Relaxed structures from a DFT study of these cases:
- C on Si's site with added F near the interface of nitrided SiO2 on the polar faces of 4H-SiC
- C on Si's site near the interface of nitrided SiO2 on the polar faces of 4H-SiC

They can include metastable forms and reference structures, such as a clean host or a free molecule. Learned potentials proposed many of the starting structures, and made any amorphous part.

A periodic cell (C84FH3N13O62Si121, charge +2, net moment 1 μB), relaxed in r2SCAN:
284
Lattice="11.0972 0 0 -0.4268 11.089 0 -0.4669 -0.38 26.8402" pbc="T T T"
C 7.977 0.71 0.532
C 2.013 2.064 0.711
C 6.327 6.52 0.745
C 3.271 7.282 0.668
C 0.207 7.946 0.664
C 10.118 2.948 0.787
N 4.995 1.384 0.913
C 1.204 5.06 0.855
N 8.368 8.792 0.88
N 5.396 9.575 0.856
N 2.442 10.259 0.934
N 10.533 10.977 0.891
N 7.082 3.616 0.963
N 4.181 4.287 0.967
N 9.236 5.833 1
Si 7.096 10.019 1.232
Si 1.566 0.335 1.344
Si 9.715 1.146 1.29
Si 6.67 1.909 1.331
Si 3.745 2.592 1.346
Si 5.021 7.869 1.267
Si 1.988 8.57 1.318
Si 10.037 9.3 1.277
Si 4.132 10.769 1.343
Si 0.751 3.335 1.413
Si 8.763 4.141 1.415
Si 5.828 4.779 1.425
Si 2.932 5.51 1.415
Si 8.041 7.086 1.395
Si -0.17 6.25 1.451
C 1.569 0.382 3.238
C 9.672 1.14 3.201
C 6.697 1.864 3.23
C 3.703 2.597 3.249
C 4.982 7.776 3.184
C 1.987 8.497 3.212
C 10.117 9.241 3.196
C 7.12 10.033 3.171
C 4.136 10.739 3.236
C 0.733 3.341 3.284
C 8.816 4.096 3.288
C 5.843 4.833 3.297
C 2.872 5.566 3.285
C -0.132 6.293 3.305
C 7.967 7.063 3.274
Si 6.689 8.306 3.847
Si 3.705 9.014 3.846
Si 0.712 9.743 3.848
Si 8.826 10.494 3.824
Si 6.271 0.149 3.857
Si 3.281 0.876 3.868
Si 0.288 1.611 3.862
Si 8.392 2.362 3.87
Si 5.413 3.094 3.888
Si 2.442 3.831 3.897
Si 10.531 4.568 3.904
Si 7.542 5.335 3.911
Si 4.571 6.067 3.893
Si 1.58 6.785 3.887
Si 9.679 7.543 3.892
C 0.719 9.732 5.749
C 8.827 10.486 5.74
C 6.275 0.145 5.764
C 3.287 0.876 5.766
C 0.289 1.612 5.76
C 8.393 2.364 5.769
C 5.416 3.098 5.79
C 2.434 3.836 5.789
C 10.529 4.579 5.788
C 7.539 5.335 5.8
C 4.566 6.069 5.789
C 1.575 6.785 5.78
C 9.676 7.543 5.787
C 6.683 8.29 5.763
C 3.704 9.007 5.756
Si 1.579 0.368 6.344
Si 9.671 1.124 6.356
Si 6.693 1.865 6.403
Si 3.711 2.6 6.395
Si 0.715 3.347 6.372
Si 8.814 4.096 6.389
Si 5.834 4.83 6.416
Si 2.864 5.564 6.403
Si -0.139 6.309 6.395
Si 7.965 7.059 6.409
Si 4.984 7.789 6.407
Si 2 8.504 6.384
Si 10.109 9.265 6.384
Si 7.12 10.004 6.391
Si 4.145 10.733 6.378
C 1.585 0.36 8.232
C 9.667 1.129 8.243
C 6.687 1.868 8.308
C 3.703 2.596 8.303
C 0.704 3.353 8.261
C 8.803 4.106 8.271
C 5.824 4.825 8.317
C 2.864 5.558 8.295
C -0.144 6.32 8.284
C 7.97 7.062 8.314
C 4.984 7.783 8.311
C 2 8.493 8.278
C 10.117 9.277 8.3
C 7.125 10.003 8.298
C 4.155 10.731 8.274
Si -0.13 -0.068 8.831
Si 1.979 2.089 8.795
Si 10.064 2.862 8.839
Si 7.973 0.637 8.92
Si 4.98 1.358 8.936
Si 7.109 3.6 8.93
Si 1.149 5.102 8.878
Si 9.253 5.821 8.923
Si 6.261 6.553 8.945
Si 3.283 7.274 8.949
Si 0.296 8.035 8.932
Si 8.414 8.79 8.939
Si 5.422 9.498 8.944
Si 2.458 10.206 8.872
Si 4.12 4.318 8.954
C 1.904 1.935 10.699
C 10.048 2.872 10.704
C 2.678 9.982 10.711
C 0.013 0.047 10.76
C 7.999 0.643 10.832
C 4.974 1.346 10.85
C 7.116 3.601 10.831
C 1.15 5.095 10.757
C 9.264 5.823 10.831
C 6.275 6.544 10.847
C 8.473 8.83 10.846
C 4.096 4.264 10.876
C 3.292 7.229 10.871
C 0.301 8.036 10.853
C 5.453 9.476 10.864
C 1.229 0.745 11.099
Si 0.65 3.363 11.174
Si 8.828 4.1 11.439
Si 7.999 7.075 11.447
Si 9.68 1.219 11.45
Si 6.69 1.883 11.46
Si 3.662 2.522 11.521
Si 5.839 4.811 11.489
Si 2.835 5.512 11.509
Si -0.135 6.294 11.492
Si 4.992 7.746 11.512
Si 2.001 8.451 11.517
Si 10.199 9.327 11.503
Si 7.149 10.011 11.48
Si 4.181 10.713 11.512
F 1.842 0.167 12.175
C 0.762 3.268 12.903
C 9.739 1.183 13.336
C 6.682 1.889 13.329
C 8.001 7.075 13.31
C 3.657 2.579 13.441
C 8.898 4.064 13.354
C 5.891 4.832 13.395
C 2.817 5.506 13.439
C -0.128 6.265 13.435
C 4.967 7.729 13.434
C 1.961 8.512 13.411
C 10.149 9.345 13.414
C 7.119 10.022 13.367
C 4.109 10.724 13.424
Si 8.406 2.373 13.939
Si 2.209 3.752 13.929
Si -0.382 4.411 13.896
Si 7.651 5.343 13.933
Si 6.268 0.171 13.999
Si 5.43 3.133 14.026
Si 9.678 7.594 13.98
Si 6.7 8.273 13.996
Si 3.682 8.977 13.983
Si 8.819 10.566 13.967
Si 0.312 1.873 14.076
Si 4.55 5.967 14.075
Si 1.56 6.729 14.115
Si 3.359 0.901 14.237
C 1.531 0.464 14.304
Si 0.71 9.715 14.25
C 0.692 3.414 15.228
O 7.929 5.453 15.544
H 6.715 8.266 15.476
O 8.455 2.204 15.574
O 3.481 8.9 15.603
O 8.636 10.755 15.602
N 6.391 0.429 15.733
O 4.544 5.681 15.707
N 9.509 7.762 15.691
O 3.779 0.994 15.811
N 5.452 3.136 15.778
N 1.62 6.734 15.892
N 0.75 9.324 15.95
Si 8.012 0.767 16.234
H 0.655 3.423 16.314
Si 5.209 1.515 16.398
Si 2.164 8.343 16.379
Si 8.971 6.303 16.451
O 10.332 5.409 16.706
Si 5.026 4.517 16.763
Si 10.459 8.713 16.795
Si 0.592 6.19 17.221
O 6.122 5.198 17.741
O 7.998 0.891 17.806
O 3.917 3.923 17.826
O 8.224 6.775 17.767
O 0.005 7.604 17.793
O 2.651 8.261 17.886
O 9.734 9.646 17.889
O 5.092 1.605 18.008
O 1.153 5.585 18.633
Si 6.878 6.371 18.558
O 5.967 7.701 18.695
O 0.317 0.615 18.814
Si 4.046 2.608 18.79
O 2.602 1.903 18.923
Si 7.651 0.409 19.312
O 2.075 10.342 19.308
O 6.061 10.358 19.328
Si 10.025 10.465 19.256
Si 2.503 8.788 19.4
Si 1.772 0.682 19.54
O 9.035 -0.203 19.838
Si 5.566 8.857 19.762
O 7.441 5.829 19.96
O 3.979 8.786 20.044
O 10.151 6.208 20.14
Si 0.692 6.329 20.053
O 1.461 7.779 20.133
O 7.41 1.756 20.161
O 4.601 2.89 20.265
O -0.358 9.787 20.577
Si 8.809 5.531 20.779
O 8.927 3.906 20.891
O 1.488 0.816 21.143
O 6.285 8.457 21.144
Si 7.921 2.724 21.372
O 1.2 5.59 21.408
Si 5.125 2.644 21.772
Si 0.239 10.666 21.83
O 6.552 3.394 21.944
O 5.412 1.086 22.143
O 8.579 6.162 22.239
O 7.612 10.442 22.184
O 8.663 1.852 22.52
Si 6.622 9.219 22.512
O 10.557 0.078 22.759
O 3.989 3.137 22.794
O 1.271 9.89 22.811
Si 9.001 0.344 23.008
Si 1.299 5.767 23.005
O 5.3 9.812 23.222
O 2.356 6.917 23.433
Si 5.273 0.239 23.516
Si 7.727 6.631 23.505
O 7.33 8.182 23.486
O 1.826 4.377 23.609
O 6.396 5.719 23.671
O -0.094 6.142 23.727
O 3.72 0.222 23.889
Si 3.188 3.668 24.075
Si 2.035 10.356 24.167
O 8.661 0.03 24.582
O 4.585 7.324 24.724
O 6.15 0.861 24.754
O 4.201 4.69 24.821
Si 5.299 5.869 24.831
O 8.634 6.549 24.826
Si 2.988 7.528 24.776
O 2.558 9.054 24.952
O 1.498 0.129 25.131
O 2.658 2.53 25.098
Si 10.125 6.056 25.077
O -0.058 2.166 25.201
O 8.256 2.386 25.344
Si 7.605 0.874 25.489
O 9.983 4.48 25.46
Si 1.416 1.654 25.672
Si 9.727 2.919 25.802
O 2.514 6.693 26.114
O -0.278 7.16 26.108
O 6.143 5.877 26.21
H 0.783 4.682 26.605

A periodic cell (C84FH3N13O62Si121, charge +2, net moment 1 μB), relaxed in r2SCAN:
284
Lattice="11.0972 0 0 -0.4268 11.089 0 -0.4669 -0.38 26.8402" pbc="T T T"
C 7.979 0.708 0.529
C 2.016 2.063 0.709
C 6.33 6.52 0.743
C 3.275 7.281 0.668
C 0.211 7.944 0.665
C 10.122 2.946 0.785
N 4.997 1.383 0.912
C 1.208 5.059 0.854
N 8.371 8.79 0.878
N 5.398 9.574 0.855
N 2.444 10.257 0.933
N 10.536 10.975 0.888
N 7.086 3.615 0.961
N 4.184 4.287 0.967
N 9.242 5.831 1.001
Si 7.099 10.018 1.23
Si 1.568 0.333 1.342
Si 9.718 1.143 1.286
Si 6.674 1.908 1.328
Si 3.747 2.591 1.345
Si 5.023 7.869 1.268
Si 1.99 8.569 1.319
Si 10.04 9.298 1.276
Si 4.134 10.768 1.343
Si 0.755 3.334 1.411
Si 8.769 4.14 1.414
Si 5.832 4.779 1.423
Si 2.936 5.51 1.416
Si 8.044 7.084 1.393
Si -0.164 6.247 1.452
C 1.571 0.38 3.236
C 9.675 1.137 3.196
C 6.703 1.862 3.224
C 3.706 2.596 3.248
C 4.984 7.776 3.185
C 1.991 8.497 3.213
C 10.12 9.236 3.194
C 7.121 10.031 3.168
C 4.137 10.738 3.236
C 0.738 3.339 3.282
C 8.824 4.094 3.287
C 5.848 4.834 3.293
C 2.875 5.567 3.287
C -0.125 6.288 3.307
C 7.969 7.06 3.271
Si 6.692 8.304 3.846
Si 3.706 9.014 3.848
Si 0.714 9.742 3.848
Si 8.828 10.491 3.821
Si 6.274 0.148 3.855
Si 3.281 0.876 3.868
Si 0.289 1.611 3.858
Si 8.397 2.36 3.866
Si 5.421 3.094 3.879
Si 2.446 3.832 3.898
Si 10.54 4.562 3.909
Si 7.548 5.33 3.909
Si 4.575 6.066 3.894
Si 1.584 6.787 3.894
Si 9.682 7.535 3.887
C 0.716 9.732 5.747
C 8.827 10.48 5.733
C 6.276 0.145 5.762
C 3.284 0.878 5.768
C 0.288 1.612 5.753
C 8.401 2.36 5.762
C 5.429 3.099 5.773
C 2.441 3.84 5.79
C 10.543 4.57 5.798
C 7.549 5.325 5.797
C 4.571 6.068 5.79
C 1.58 6.794 5.794
C 9.677 7.527 5.776
C 6.685 8.285 5.763
C 3.705 9.01 5.761
Si 1.565 0.372 6.342
Si 9.673 1.118 6.354
Si 6.702 1.867 6.395
Si 3.73 2.607 6.378
Si 0.73 3.335 6.386
Si 8.826 4.086 6.394
Si 5.844 4.827 6.41
Si 2.868 5.568 6.41
Si -0.134 6.302 6.402
Si 7.968 7.048 6.405
Si 4.986 7.788 6.407
Si 2.001 8.518 6.396
Si 10.103 9.246 6.371
Si 7.121 10.002 6.389
Si 4.146 10.739 6.375
C 1.563 0.365 8.228
C 9.666 1.118 8.231
C 6.703 1.873 8.297
C 3.741 2.613 8.265
C 0.736 3.33 8.29
C 8.826 4.09 8.277
C 5.838 4.825 8.311
C 2.866 5.572 8.305
C -0.134 6.307 8.293
C 7.967 7.043 8.307
C 4.979 7.787 8.312
C 1.998 8.527 8.315
C 10.1 9.239 8.26
C 7.117 10 8.298
C 4.15 10.747 8.278
Si 10.931 -0.12 8.842
Si 2.051 2.072 8.793
Si 2.442 10.267 8.845
Si 7.976 0.635 8.922
Si 5.004 1.383 8.919
Si 10.088 2.832 8.855
Si 7.128 3.601 8.93
Si 4.135 4.334 8.94
Si 1.156 5.084 8.898
Si 9.258 5.808 8.927
Si 6.257 6.551 8.941
Si 0.28 8.03 8.934
Si 8.396 8.768 8.928
Si 5.409 9.505 8.936
Si 3.274 7.296 8.957
C 2.084 1.889 10.676
C 10.085 2.818 10.717
C 10.243 10.892 10.674
C 7.954 0.642 10.834
C 5.005 1.393 10.842
C 7.136 3.61 10.833
C 1.158 5.038 10.776
C 9.262 5.805 10.835
C 6.239 6.55 10.846
C 8.369 8.762 10.838
C 2.373 10.411 10.774
C 4.112 4.325 10.868
C 3.233 7.328 10.877
C 0.265 8.023 10.853
C 5.372 9.504 10.857
C 2.068 0.516 11.098
Si 0.726 3.236 11.189
Si 8.865 4.07 11.443
Si 9.673 1.15 11.453
Si 6.708 1.898 11.461
Si 3.752 2.599 11.52
Si 5.853 4.825 11.491
Si 2.818 5.559 11.508
Si -0.129 6.261 11.492
Si 7.962 7.036 11.45
Si 4.956 7.766 11.513
Si 1.925 8.564 11.518
Si 10.079 9.245 11.494
Si 7.099 10.009 11.471
Si 4.176 10.789 11.505
F 1.301 0.32 12.203
C 0.77 3.245 12.925
C 6.686 1.896 13.332
C 7.986 7.063 13.316
C 9.738 1.17 13.354
C 3.67 2.599 13.436
C 8.904 4.055 13.361
C 5.891 4.839 13.399
C 2.813 5.522 13.438
C -0.133 6.258 13.436
C 4.949 7.74 13.434
C 1.938 8.545 13.404
C 10.119 9.324 13.416
C 7.098 10.019 13.36
C 4.092 10.744 13.405
Si 8.416 2.363 13.947
Si 2.21 3.762 13.935
Si -0.375 4.401 13.897
Si 7.654 5.333 13.94
Si 6.263 0.179 13.994
Si 5.442 3.143 14.036
Si 9.664 7.582 13.988
Si 6.686 8.27 13.995
Si 3.663 8.994 13.974
Si 8.804 10.555 13.968
Si 0.309 1.873 14.105
Si 4.543 5.975 14.076
Si 1.549 6.74 14.108
Si 3.357 0.919 14.232
C 1.54 0.465 14.329
Si 0.684 9.721 14.251
C 0.7 3.427 15.245
H 6.7 8.266 15.475
O 8.45 2.192 15.584
O 7.929 5.435 15.553
O 3.456 8.929 15.593
O 8.611 10.731 15.605
N 6.376 0.428 15.729
O 4.539 5.685 15.708
N 9.498 7.746 15.699
O 3.774 1.012 15.804
N 5.458 3.143 15.785
N 1.613 6.753 15.886
N 0.724 9.332 15.953
Si 8 0.755 16.235
H 0.667 3.45 16.331
Si 5.205 1.521 16.399
Si 2.147 8.364 16.377
Si 8.969 6.287 16.459
O 10.335 5.405 16.716
Si 5.021 4.522 16.767
Si 10.438 8.709 16.799
Si 0.593 6.196 17.22
O 6.114 5.203 17.749
O 7.981 0.878 17.807
O 3.911 3.924 17.826
O 8.226 6.762 17.776
O 0.002 7.608 17.795
O 2.644 8.282 17.881
O 9.713 9.637 17.896
O 5.082 1.604 18.008
O 1.16 5.593 18.63
Si 6.877 6.369 18.567
O 5.973 7.704 18.701
O 0.32 0.603 18.803
Si 4.039 2.61 18.791
O 2.594 1.909 18.926
Si 7.647 0.41 19.319
O 2.084 10.349 19.324
O 6.061 10.357 19.346
Si 10.02 10.463 19.256
Si 2.502 8.793 19.402
Si 1.767 0.684 19.541
O 9.038 -0.187 19.845
Si 5.566 8.854 19.771
O 7.438 5.827 19.97
O 3.978 8.779 20.043
O 10.152 6.207 20.138
Si 0.693 6.332 20.052
O 1.46 7.783 20.131
O 7.407 1.763 20.16
O 4.599 2.892 20.265
O -0.361 9.785 20.576
Si 8.81 5.532 20.783
O 8.928 3.908 20.898
O 1.472 0.823 21.141
O 6.279 8.448 21.154
Si 7.92 2.726 21.373
O 1.201 5.593 21.406
Si 5.125 2.644 21.771
Si 0.234 10.665 21.829
O 6.551 3.395 21.946
O 5.413 1.086 22.141
O 8.583 6.17 22.241
O 7.607 10.439 22.181
O 8.662 1.848 22.518
Si 6.619 9.217 22.519
O 10.552 0.069 22.761
O 3.988 3.134 22.793
O 1.273 9.894 22.806
Si 8.997 0.34 23.005
Si 1.3 5.768 23.004
O 5.298 9.813 23.227
O 2.355 6.918 23.433
Si 5.273 0.242 23.516
Si 7.73 6.634 23.508
O 7.332 8.185 23.494
O 1.827 4.377 23.607
O 6.4 5.72 23.669
O -0.093 6.141 23.726
O 3.719 0.226 23.885
Si 3.189 3.669 24.074
Si 2.036 10.357 24.163
O 8.656 0.026 24.579
O 4.587 7.325 24.717
O 6.148 0.866 24.754
O 4.203 4.69 24.817
Si 5.3 5.87 24.828
O 8.637 6.548 24.829
Si 2.99 7.53 24.774
O 2.561 9.056 24.948
O 1.499 0.129 25.129
O 2.66 2.531 25.098
Si 10.128 6.054 25.078
O -0.056 2.165 25.198
O 8.259 2.384 25.342
Si 7.605 0.874 25.488
O 9.986 4.478 25.459
Si 1.418 1.653 25.67
Si 9.73 2.918 25.801
O 2.519 6.696 26.114
O -0.273 7.157 26.109
O 6.144 5.881 26.207
H 0.788 4.682 26.604

A periodic cell (C84FH3N13O62Si121, charge +2, net moment 1 μB), relaxed in r2SCAN:
284
Lattice="11.0972 0 0 -0.4268 11.089 0 -0.4669 -0.38 26.8402" pbc="T T T"
C 7.989 0.699 0.539
C 2.03 2.055 0.708
C 6.348 6.509 0.745
C 3.291 7.282 0.679
C 0.213 7.943 0.671
C 10.134 2.936 0.791
N 5.012 1.375 0.918
C 1.222 5.053 0.856
N 8.379 8.781 0.878
N 5.414 9.562 0.856
N 2.457 10.246 0.934
N 10.547 10.967 0.891
N 7.1 3.603 0.972
N 4.2 4.281 0.966
N 9.255 5.818 1.006
Si 7.11 10.005 1.232
Si 1.582 0.321 1.337
Si 9.732 1.132 1.289
Si 6.688 1.899 1.337
Si 3.762 2.587 1.34
Si 5.035 7.847 1.256
Si 2.001 8.545 1.307
Si 10.05 9.283 1.272
Si 4.148 10.753 1.337
Si 0.769 3.328 1.409
Si 8.782 4.13 1.419
Si 5.848 4.774 1.423
Si 2.952 5.51 1.409
Si -0.152 6.243 1.447
Si 8.054 7.071 1.388
C 1.586 0.372 3.237
C 9.688 1.128 3.205
C 6.717 1.854 3.241
C 3.721 2.591 3.247
C 5.002 7.767 3.187
C 2.002 8.488 3.212
C 10.13 9.231 3.197
C 7.137 10.023 3.177
C 4.155 10.727 3.232
C 0.752 3.33 3.284
C 8.836 4.082 3.298
C 5.861 4.824 3.299
C 2.89 5.556 3.287
C -0.113 6.279 3.308
C 7.985 7.052 3.272
Si 6.706 8.294 3.842
Si 3.72 9 3.834
Si 0.73 9.726 3.834
Si 8.845 10.481 3.824
Si 6.288 0.136 3.856
Si 3.303 0.867 3.853
Si 0.303 1.601 3.855
Si 8.415 2.347 3.877
Si 5.433 3.086 3.885
Si 2.459 3.823 3.895
Si 10.553 4.554 3.906
Si 7.561 5.325 3.909
Si 4.589 6.059 3.889
Si 1.598 6.778 3.884
Si 9.696 7.528 3.882
C 0.737 9.721 5.738
C 6.294 0.137 5.771
C 3.315 0.872 5.751
C 0.306 1.601 5.758
C 8.423 2.344 5.79
C 5.439 3.091 5.791
C 2.451 3.826 5.796
C 10.554 4.558 5.799
C 7.56 5.322 5.802
C 4.584 6.061 5.79
C 1.593 6.779 5.786
C 9.695 7.522 5.78
C 6.703 8.283 5.767
C 3.722 9.001 5.755
C 8.848 10.474 5.751
Si 1.606 0.363 6.298
Si 9.702 1.102 6.374
Si 6.715 1.858 6.404
Si 3.734 2.594 6.386
Si 0.738 3.324 6.387
Si 8.835 4.084 6.393
Si 5.854 4.825 6.411
Si 2.881 5.558 6.402
Si -0.12 6.29 6.39
Si 7.983 7.049 6.403
Si 5.002 7.782 6.4
Si 2.019 8.501 6.373
Si 10.13 9.239 6.363
Si 7.139 9.998 6.392
Si 4.163 10.727 6.365
C 1.628 0.35 8.166
C 9.715 1.095 8.31
C 6.718 1.867 8.312
C 3.731 2.595 8.295
C 0.731 3.314 8.304
C 8.822 4.093 8.277
C 5.841 4.826 8.315
C 2.875 5.556 8.296
C -0.125 6.286 8.281
C 7.986 7.055 8.312
C 4.998 7.783 8.305
C 2.019 8.496 8.295
C 10.141 9.235 8.276
C 7.141 10.005 8.311
C 4.174 10.732 8.285
Si 2.031 2.047 8.816
Si 2.473 10.22 8.811
Si -0.476 10.95 8.776
Si 7.993 0.638 8.941
Si 5.01 1.371 8.93
Si 10.073 2.85 8.873
Si 7.123 3.606 8.934
Si 4.136 4.324 8.947
Si 1.168 5.07 8.89
Si 9.265 5.813 8.922
Si 6.273 6.554 8.939
Si 3.3 7.272 8.945
Si 0.311 7.988 8.917
Si 8.428 8.784 8.927
Si 5.436 9.494 8.942
C 10.006 2.924 10.733
C 0.031 10.782 10.694
C 4.991 1.381 10.838
C 2.009 1.763 10.756
C 7.108 3.633 10.842
C 1.161 5.01 10.761
C 9.257 5.854 10.834
C 6.266 6.571 10.843
C 0.322 7.936 10.835
C 8.47 8.855 10.832
C 2.421 10.318 10.823
C 1.826 0.258 10.892
C 7.956 0.672 10.861
C 4.097 4.295 10.865
C 3.273 7.285 10.861
C 5.413 9.506 10.857
Si 0.693 3.222 11.171
Si 7.986 7.099 11.444
Si 6.644 1.932 11.482
Si 3.671 2.541 11.496
Si 8.804 4.168 11.464
Si 5.824 4.843 11.494
Si 2.823 5.533 11.499
Si -0.116 6.225 11.491
Si 4.976 7.77 11.508
Si 1.977 8.502 11.488
Si 10.228 9.183 11.487
Si 7.122 10.027 11.489
Si 4.161 10.767 11.482
F 10.836 0.636 11.561
Si 9.377 1.487 11.649
C 0.716 3.283 12.903
C 7.971 7.114 13.304
C 6.63 1.937 13.352
C 3.635 2.619 13.405
C 8.854 4.112 13.393
C 5.861 4.869 13.402
C 2.793 5.527 13.428
C -0.15 6.281 13.432
C 4.94 7.756 13.426
C 1.938 8.535 13.37
C 10.107 9.377 13.378
C 7.077 10.051 13.367
C 4.082 10.752 13.377
C 9.596 1.295 13.474
Si 2.18 3.768 13.91
Si -0.405 4.43 13.907
Si 7.612 5.397 13.945
Si 6.219 0.203 13.992
C 1.505 0.477 14.009
Si 5.368 3.173 14.027
Si 9.65 7.623 13.971
Si 6.666 8.303 13.997
Si 3.653 9.011 13.952
Si 8.758 10.61 13.979
Si 3.304 0.926 14.133
Si 0.283 1.894 14.052
Si 8.302 2.464 14.07
Si 4.515 5.997 14.079
Si 1.54 6.756 14.097
Si 0.689 9.754 14.162
C 0.692 3.42 15.224
H 6.683 8.292 15.476
O 7.889 5.518 15.552
O 3.454 8.949 15.569
O 8.555 10.791 15.613
N 6.302 0.441 15.726
O 3.679 1.006 15.727
O 8.308 2.273 15.695
O 4.509 5.71 15.71
N 9.476 7.818 15.675
N 5.361 3.154 15.774
N 1.603 6.791 15.867
N 0.722 9.393 15.878
Si 7.913 0.78 16.267
H 0.67 3.435 16.311
Si 2.128 8.413 16.345
Si 5.093 1.52 16.365
Si 8.944 6.363 16.451
O 10.31 5.468 16.679
Si 4.983 4.541 16.771
Si 10.448 8.78 16.754
Si 0.575 6.245 17.195
O 6.107 5.217 17.722
O -0.005 7.669 17.749
O 7.907 0.843 17.836
O 8.197 6.825 17.77
O 3.893 3.958 17.856
O 2.608 8.36 17.855
O 9.739 9.707 17.86
O 4.972 1.588 17.972
O 1.133 5.633 18.603
Si 6.859 6.38 18.56
O 5.934 7.697 18.726
O 0.277 0.661 18.85
Si 4.002 2.626 18.802
O 2.54 1.97 18.974
O 2.055 10.397 19.332
Si 10.006 10.484 19.258
Si 7.611 0.383 19.354
Si 2.462 8.834 19.388
O 6.011 10.35 19.389
Si 1.732 0.727 19.577
O 9.003 -0.239 19.843
Si 5.52 8.843 19.799
O 7.434 5.806 19.942
Si 0.674 6.352 20.039
O 3.929 8.781 20.045
O 10.135 6.207 20.12
O 1.419 7.813 20.101
O 7.406 1.747 20.181
O 4.621 2.868 20.257
O -0.367 9.799 20.571
Si 8.8 5.526 20.773
O 8.924 3.902 20.902
O 1.448 0.838 21.18
O 6.225 8.433 21.184
Si 7.921 2.718 21.387
O 1.196 5.621 21.39
Si 5.129 2.631 21.774
Si 0.221 10.659 21.843
O 6.551 3.389 21.956
O 5.422 1.077 22.155
O 8.566 6.176 22.222
O 7.581 10.431 22.183
O 8.666 1.837 22.527
Si 6.599 9.207 22.539
O 10.531 0.035 22.777
O 3.98 3.122 22.779
O 1.267 9.884 22.808
Si 8.979 0.323 23.013
Si 1.297 5.773 22.994
O 5.293 9.81 23.266
O 2.356 6.914 23.433
Si 5.268 0.242 23.535
Si 7.724 6.622 23.504
O 7.333 8.177 23.5
O 1.824 4.371 23.574
O 6.392 5.712 23.66
O -0.099 6.132 23.717
O 3.71 0.228 23.884
Si 3.181 3.665 24.058
Si 2.037 10.346 24.165
O 8.635 0.011 24.584
O 4.592 7.317 24.717
O 6.138 0.873 24.775
O 4.198 4.681 24.802
Si 5.299 5.859 24.827
O 8.633 6.519 24.818
Si 2.993 7.516 24.782
O 2.573 9.049 24.943
O 1.5 0.117 25.132
O 2.65 2.531 25.086
Si 10.129 6.047 25.077
O -0.057 2.148 25.201
O 8.263 2.375 25.351
Si 7.599 0.87 25.5
O 9.997 4.467 25.46
Si 1.421 1.644 25.668
Si 9.735 2.91 25.804
O 2.518 6.687 26.11
O -0.282 7.139 26.108
O 6.147 5.849 26.203
H 0.8 4.679 26.605
